Computed values

Compound	Symmetry	System	Theory	Remark	Result
O(2×1)/Mo(110) with threefold-hollow adsorption at θ_O = 0.5	-	C atom (bonded to 2 O and C) of intact adsorbed tBuCOOH, θ = 0.89 nm⁻²	RPBE ΔSCF on r2SCAN+rVV10 geometries	its lab check passed, but had no case like this	C 1s binding energy (referenced to the Fermi level, calibrated to one measured line) 287.30 eV
B in place of Al at the 180° domain wall on (21-30) in wurtzite AlN	-	an IDB* with a kink every 2½ cells, whose step moves those kinks, charge 0, one defect per 82 Å² of wall	LDA on r2SCAN+rVV10 geometries	not checked against measurements	trapping energy of the defect at the domain wall, positive if attractive 0.197 eV; magnitude of ΔE between the domains on either side of the wall 0.001 eV
gas-phase reaction CuCp(CO) → CuCp + CO	-	-	ωB97M-V//PBE0-D3(BJ)	this method missed its lab check; unsure, as CCSD(T) disagrees	BDE_298 173.5 kJ/mol; Gibbs free energy of reaction at 298 K and 1 bar 128 kJ/mol; Gibbs free energy of reaction at 500 K and 1 bar 95 kJ/mol; Gibbs free energy of reaction at 700 K and 1 bar 63 kJ/mol
wurtzite Al0.75Sc0.25N with Ge on 6.25% of the cation sites and compensating vacancies on 2.08% of the cation sites	-	stress-free, one quasi-random Al32Sc12Ge3N48 cell	r²SCAN	the same calculation in r2SCAN+rVV10 missed its lab check	ion-clamped dielectric constant perpendicular to c 4.85; optical dielectric constant along the c-axis 5.06
a-InGaZnO (In:Ga:Zn = 2:1:1)	-	O atom (bonded to 1 In and 2 Ga; 2.87 Å from the defect) at interstitial H (charge +1; as a hydroxyl; nearest metals In at 2.6 Å, In at 2.8 Å, In at 2.8 Å, In at 3.0 Å and Ga at 3.1 Å)	r²SCAN	such values missed their lab check; a learned potential made the glass	¹⁷O quadrupole coupling C_Q (eQV_zz/h) 6.41 MHz; quadrupolar asymmetry 0.26
Br⁺ fragment ion production via e⁻ + AsClBr2 → AsClBr + Br⁺ + 2e⁻ in the gas phase	-	-	ωB97M-V//ωB97X-D3(BJ)	not checked against measurements	thermodynamic threshold energy at 0 K 14.17 eV
Pd(111) substrate with a pseudomorphic W coating	-	3 monolayers	r2SCAN+rVV10	the slab's magnetism may be an artefact	work function Φ 5.46 eV; shortest distance between the first layer and substrate Pd atoms 2.70 angstrom; average Bader charge of the first-layer atoms 0.29 e; absolute Hirshfeld spin moment per atom of the top layer 0.00 μ_B; surface-layer d-band centre with respect to the Fermi level 0.18 eV
Ge-doped monoclinic Hf0.5Zr0.5O2 (P21/c) with 6.25% of cation sites substituted	-	epitaxially strained to the (111) plane of the polar phase at -1% biaxial strain, in its own lowest-energy orientation, single Hf15Zr15Ge2O64 SQS	r2SCAN+rVV10	the monoclinic phase is strongly distorted	average Bader charge of Ge 2.53 e; average Bader charge of Hf 2.73 e; average Bader charge of Zr 2.69 e; average Bader charge of O -1.35 e
gas-phase dissociative ionization e⁻ + AlCl3(py) → AlCl2(py)⁺ + Cl + 2 e⁻	-	py: pyridine	r2SCAN-D4//ωB97X-D3(BJ)	not checked against measurements	thermodynamic threshold energy at 0 K 10.85 eV
Pt2ZrIn	Fm-3m, cubic	r2SCAN-optimized geometry	r2SCAN + SOC	the lattice has imaginary phonons at 295 K in one or more functionals	G/A (ballistic) across (001) 0.664 ×10¹⁵ S/m²; G/A (ballistic) across (110) 0.727 ×10¹⁵ S/m²; G/A (ballistic) across (111) 0.778 ×10¹⁵ S/m²
ZnInGaO4 (IGZO)	R3m, rhombohedral	Zn vacancy, ordered approximant, 1e20 defects/cc, each with charge -2, excl. free-carrier scattering, directional avg.	PBEsol (partly with r2SCAN force constants) + T-matrix and Boltzmann transport	the same calculation in r2SCAN missed its lab check on dopants that give free carriers; the defect's scattering is probably a little low; the real, disordered material conducts heat much less well; probably a little high, from the phonon mesh; a lower structure may have been missed; this charge state may not be the stable one	relative decrease in lattice thermal conductivity κ_L at 300 K 25 %; 1/κ_defective − 1/κ_pristine at 300 K 14 m K/kW
β-Si3N4(0001) with 6.0 OH and 6.0 NH per nm²	-	etch step (*N)2(*NH)SiF + HF(g) + NH3(g) → (*N)(*NH)SiF2 + *NH + NH3(g) (HF breaking the Si-N back bond (to *N), with NH3 as the proton's relay), 1.50 nm² cell	transition-state theory on RPBE//r2SCAN+rVV10	r2SCAN+rVV10 missed its lab check on barriers; the products lie above the transition state; the surface is metastable, as it has a lower form	log10 of the rate constant in s⁻¹ for reaction from the adsorbed state at 25 °C -9.7; log10 of the rate constant in s⁻¹ for reaction from the adsorbed state at 250 °C -0.2; log10 of the rate constant in s⁻¹ for reaction from the adsorbed state at 600 °C 4.9
ZB indium(III) phosphide	-	As_In defect	HSE06	-	PL FWHM (300 K, electron capture, initial charge +2) 0.30 eV
a-InGaZnO (In:Ga:Zn = 1:3:2)	-	O atom (bonded to 1 In, 1 Ga and 2 Zn at 1.93 to 2.32 Å), defect-free quenched configuration #1	HSE06 on r2SCAN geometries	such values missed their lab check; a learned potential made the glass	¹⁷O quadrupole coupling C_Q (eQV_zz/h) -4.50 MHz
electron-induced dipolar dissociation of gaseous TiCl3(NH2) into Cl⁻ and TiCl2(NH2)⁺	-	-	PBE0-D3(BJ)//ωB97X-D3(BJ)	not checked against measurements	thermodynamic threshold energy at 0 K 8.53 eV
splitting of surface-bound SiH3OC(CH3)(CHC(CH3)(O)) into acac* and SiH3* on the Co/Si-terminated (100) facet of CoSi	-	acac: acetylacetonate	RPBE//rev-vdW-DF2	a lower, chelated state may have been missed; it probably has a faster way to split	barrier height from the adsorbed reactant to the transition state 1.10 eV
reconstructed bare β-Ga2O3(010) after substitution of Cl for O (0.7 O sites per nm², 2 Cl per site)	-	1.37 nm^2 surface supercell	RPBE//r2SCAN+rVV10	a rebuilt layer, which a real surface needn't reach	ΔE_vac vs. the unmodified surface (referenced to the potential deep in the slab) -0.71 eV
interstitial C at the asymmetric 35.4° grain boundary (1 -4 1)/(-11 -4 5) (Σ27) in fcc Cu	-	site ranked 47 of 65 from the most stable by a learned potential, 1.23 solute atoms per nm²	PBEsol	not checked against measurements	ΔE_seg (reference: solute at its most stable site in bulk Cu, negative = favourable) -0.31 eV
TiN (100), bare	-	reaction InMe3 → C3H8In* + H* (by C-H scission, on the surface's metal atoms; InMe3 = trimethylindium), 1.16 nm² supercell, gas pressure 10 Pa	transition-state theory on r2SCAN+rVV10	this method missed its lab check on sticking probabilities; with estimated vibrations	E_a(from adsorbed state, 250 °C) in the Arrhenius rate law 1.67 eV; log10 of the frequency factor for reaction of the adsorbed molecule in s⁻¹ at 250 °C 12.4; base-10 logarithm of the unimolecular rate constant from the adsorbed state in s⁻¹ at 250 °C -3.6; log10(k_−1/s⁻¹) for the reverse step at 250 °C 4.9; log10 of the fraction of impinging molecules that react at 250 °C -8.4
free-standing HfO2 slab (parent phase: monoclinic P21/c, orientation: (001), cation layers: 5)	-	clean surface	r2SCAN+rVV10	not checked against measurements; the k-mesh can miss a band edge	electron affinity measured from the bulk E_C to the mean of the two surface vacuum levels 3.23 eV
Si(111) with every top Si atom bearing a single H	-	etch step Cl2(g) → Cl (on a further Si) + Cl (on a further Si), with the surface's Si-Si and Si-Si parted (the first reaction of Cl2 near the Ge-Si back bond of (*Si)GeCl3), 1.15 nm^2 surface supercell	r2SCAN+rVV10	this method missed its lab check on barriers; another bond may react more easily	barrier height measured from the adsorbed state 0.65 eV; E_TS − E_separated reactants 0.38 eV; reverse barrier 1.21 eV; overall barrier height, max(E_j − E_i) for state j after state i 0.65 eV
an antiparallel bilayer of PtS2 midway between AbC AcB and AbC BaC stacking	-	under a vertical pressure of 4 GPa, sites lettered from the bottom, anions in capitals	HSE06-D3(BJ) on r2SCAN+rVV10 geometries	not checked against measurements; sensitive to the layer spacing, which this method didn't relax	stacking energy (enthalpy) referenced to AbC AcB 67.19 meV per unit cell
gaseous Mg(OH)2	-	name: dihydroxomagnesium	ωB97X-D3(BJ)	-	distance between the central Mg atom and a coordinating O atom 1.765 angstrom; θ_O-Mg-O 179 °
pristine (110) facet of W	-	ordered monolayer of the phosphonic acid C8H19O3P (R-PO(OH)2 → RPO3H* + ½ H2, R = octyl)	BEEF-vdW on rev-vdW-DF2 geometries	this kind of calculation missed its lab check	most favourable monolayer density in terms of energy per molecule (of 3.54, 4.04 and 4.72) 4.72 molecules/nm²
ruthenium atom replacing iridium at the Σ3 [1-10](111) symmetric tilt grain boundary in IrAl of CsCl type	-	area per solute atom of 0.62 nm²	RPBE	not checked against measurements; the fracture surfaces are metastable	Rice-Wang strengthening energy per solute atom (positive = strengthening, negative = embrittling), solute in its most stable site on either fracture surface 0.13 eV
a-InGaZnO (In:Ga:Zn = 5:1:6)	-	O atom (bonded to 2 In and 2 Zn; 2.74 Å from the defect) at an O vacancy (charge +2; the missing O was bonded to 1 In, 1 Ga and 2 Zn; nearest metals Zn at 2.0 Å, Ga at 2.1 Å, In at 2.3 Å, Zn at 2.8 Å and Zn at 3.0 Å)	LAK on r2SCAN geometries	such values missed their lab check; a learned potential made the glass	¹⁷O quadrupole coupling C_Q (eQV_zz/h) 3.29 MHz
the reaction SiH2CH3* → CH3* + SiH2* on Si-terminated hexagonal MoSi2(10-11)	-	-	optB88-vdW//rev-vdW-DF2	the same calculation in rev-vdW-DF2 missed its lab check; the barrier may be far too high, as the path may not begin at the reactant's lowest pose	barrier height from the adsorbed reactant to the transition state 0.87 eV
neutral loss of SH on electron ionization of gaseous GeH3(SH) (products: GeH3⁺ + SH + 2 e⁻)	-	-	ωB97M-V//ωB97X-D3(BJ)	not checked against measurements	thermodynamic threshold energy at 0 K 11.18 eV
N-doped amorphous In-Ga-O (one N_O, In:Ga = 1:2)	-	on O site, pre-defect bond distances to Ga/In/In = 1.84/2.11/2.19 Å, E_C − E_F = 0, w.r.t. ½N2 and ½O2	HSE06	a learned potential made the glass; not checked against measurements, and a related check on crystals missed; one site in one model; includes a lasting rearrangement of the glass	energy of formation for charge state +1 5.33 eV
slab model of the tetragonal ZrO2 (001) surface (P42/nmc, free-standing, 4 cation layers)	-	indexing cell: 3.6 × 3.6 × 5.2 Å, surface substitution: O → 2 F, count on each face: 2 per 26 Å² cell	one-shot HSE06 on r2SCAN+rVV10 orbitals and geometries	not checked against measurements; the film left that phase as it relaxed, and what it became depends on the search	excess energy normalised to surface area, averaged over both sides, taking the crystal and free HF and H2O at 0 K as zero -1.324 J/m2; formation energy relative to bulk monoclinic P21/c and gas-phase HF and H2O at 0 K -437.2 meV per cation; reaction energy relative to the bare film per O replaced by 2 F, consuming HF and releasing H2O (negative if favorable) -2.079 eV
fluorinated α-Al2O3(0001), with 5.1 terminal F and 5.1 bridging F per nm²	-	recoil ejection of AlF from the surface, kick along the outward normal to the group AlF as a whole, which has 2 Al-O and 1 Al-F bonds to the surface and whose Al lies 1.61 Å below the highest atom, 1.37 nm² cell at 0 K	r2SCAN molecular dynamics	not checked against measurements	est. post-escape outward K.E. of AlF (recoil energy 14.15 eV) 0.82 eV; est. post-escape outward K.E. of AlF (recoil energy 15.3 eV) 2.00 eV
La-doped ZnO (P63mc, 2.78% of Zn sites substituted, 1.2×10²¹ cm⁻³)	-	neutral dopants in a periodic supercell, undoped r2SCAN lattice parameters, without SOC	r²SCAN	the same calculation in HSE06 missed its lab check	computed doping-induced change in the separation of the host-like conduction and valence band edges 0.057 eV